{"formula": "otherwise hydrogen-covered diamond (110) surface", "case": "reaction NH2* → NH* + H* (decomposition of an adsorbed fragment; the group's H moves to a surface C atom that is bonded to its site) at two bonded surface atoms (C-NH2 and bare C), in-plane supercell area of 1.07 nm²", "xc": "r2SCAN+rVV10", "TS bond length of the new H-C bond [angstrom]": 1.38, "TS bond length of the scissile N-H bond [angstrom]": 1.41, "lower limit for the imaginary reaction-coordinate frequency of the activated complex [1/cm]": 2218}
{"formula": "otherwise clean GaSb(110)", "case": "reaction PH3(g) + CH3* → PH2* + CH4(g) (exchange with a surface group; the molecule's H atom bonds to the surface group's C atom, and the rest of the molecule stays on the surface) at a surface Ga atom, a neighbouring Sb bears H, 1.58 nm² cell", "xc": "r2SCAN+rVV10", "transition-state interatomic distance of the H–C bond made in the reaction [angstrom]": 1.42, "TS bond length of the P–H bond that is cleaved [angstrom]": 1.78, "TS bond length of the Ga–C bond that is cleaved [angstrom]": 2.19, "lower bound on the size of the imaginary frequency along the reaction coordinate at the TS [1/cm]": 1247}